Simulation summary

With r2SCAN+D3(BJ), we obtain for Ti5Zn4Al (space group P4/mmm) a total magnetic moment per atom of 0.48 μ_B/atom.
With GW (G0W0@r2SCAN), we obtain for PtSbAs (001) (space group #198) (6.2 Å thick film) a theoretical bandgap energy of 0.91 eV.
Calculations on Sb replacing Se (Sb_Se) (next to 2 Ba, 1 Ca and 3 Sr) in BaSr2CaSe4 (space group #10) (site fraction 1/16) with PET-OMat-S (machine-learned potential) yield a substitution energy of 3.15 eV.
Calculations on Ni2CuAl (100) (space group #139) (7.4 Å thick film) with HSE yield an electronic density of states near the Fermi level (within about 0.2 eV) of 0.314 states/eV per atom.
Calculations on N replacing O (N_O) (site 4 of 4) in Ti3VO8 (space group #10) (site fraction 1/32) with HSE yield a substitution energy of 4.58 eV.
Calculations on SrCa3SiGe (space group Pm) with HSE yield an energy of mixing ΔE_mix (reference states: SrCa3Ge2 and SrCa3Si2, both in space group Pmc21) of 0.147 meV atom⁻¹.
Calculations on V2MoFe (110) (space group #225) (4.1 Å thick film) with GGA-PBEsol yield a surface energy of 2.97 J/m².
With LAK, we obtain for K3AgAu2As2 (space group C2/m) a hole effective mass (harmonic mean over directions) of 0.544 m₀ and an energy of mixing ΔE_mix (reference states: K3Au3As2 and K3Ag3As2, both in space group R-3m) of -10.41 meV atom⁻¹.
With GAM, we obtain for a neutral vacant La site (Va_La) (next to 1 Pt, 3 S and 2 Se) in La4PtSeS2 (space group #10) (pure-element reservoirs, 32-atom supercell) (remark: doubtful: it includes the strain energy of another functional's geometry) a ΔEf of 1.58 eV.
With PET-OMAD-S (machine-learned potential), we obtain for Cl replacing Se (Cl_Se) in CaLa2Se4 (space group #122) (site fraction 1/16) a substitution energy of -0.62 eV.
With GGA-PBEsol, we obtain for AuInTe2 (space group #4) a lattice parameter along the a axis of 6.649 Å, a unit cell dimension b of 4.439 Å and a cell parameter along the c axis of 7.729 Å.
Calculations on La3Cu (space group #62) with BEEF-vdW (remark: doubtful: it includes the strain energy of another functional's geometry) yield a ΔHf of -0.08 eV/atom.
With GGA-PBEsol, we obtain for ordered TaW0.2Mo0.8 (110) (space group #123) (6.8 Å thick film) a WF of 4.76 eV.
Calculations on a film with its surfaces parallel to the (001) planes of Hf2Zn3 (~8 Å thick, outermost Zn replaced by Hg) with HISS yield an electronic density of states near the Fermi level (within about 0.2 eV) of 0.626 states/eV per atom.
Calculations on Fe replacing Ru (Fe_Ru) in Ba3Ru2NiO9 (space group #164) (site fraction 1/4) with GGA-PBEsol (remark: not the ground state) yield an electronic density of states near the Fermi level (within about 0.4 eV) of 0.518 states/eV per atom, an electron spin polarization in an energy window around EF of 4.94 %, a total spin moment ms of the cell of 14.05 μ_B and a largest single-site spin moment (m_max) of 2.429 μ_B.
Calculations on P substituting for Se (site 5 of 5) in HfPt2SSe5 (space group P3m1) (1 in 20) with DFT-LDA yield a theoretical E_LUMO − E_HOMO of 0.000 eV.
Calculations on TiNb2N3 (space group #187) with GGA-PBEsol (remark: without LO-TO splitting) yield a top zone-centre optical mode of 633 cm^-1.
Calculations on Ag2In (010) (space group #62) (8.4 Å thick film) with r²SCAN yield an average distance from each atom to its closest neighbor of 2.907 Å, a vertical distance between the film's topmost and bottommost nuclei of 6.873 Å and a minimum interatomic distance of 2.896 Å.
With HSE, we obtain for Ag replacing Cu (Ag_Cu) in ZrCuGe2 (space group #129) (site fraction 1/8) a substitution energy of 0.73 eV.
With r2SCAN+rVV10, we obtain for Li on a lattice site (Li_Cr) (14-fold site) in elemental chromium (Cr) (space group #223) (site fraction 1/32) an electronic density of states near the Fermi level (within about 0.4 eV) of 0.724 states/eV per atom.
With MGGAC, we obtain for As replacing S (As_S) (site 4 of 5) in Mo2Re2S5Te3 (space group #6) (site fraction 1/10) an electronic density of states near the Fermi level (within about 0.4 eV) of 0.386 states/eV per atom.
With optPBE-vdW, we obtain for Bi replacing Sn (Bi_Sn) in suredaite (PbSnS3) (site fraction 1/8) (remark: doubtful) a total spin moment ms of the cell of 0.380 μ_B and a largest single-site spin moment (m_max) of 0.034 μ_B.
With r²SCAN, we obtain for TaNb2Ru3GeSi2 (space group #38) an average nearest-neighbor distance around Nb (CN = 15) of 2.960 Å.
Calculations on the (10-11) surface of FeRh4Si2 (space group R-3m) (3.5 Å film) with PET-OMat-S (machine-learned potential) yield a surface energy of 1.94 J/m².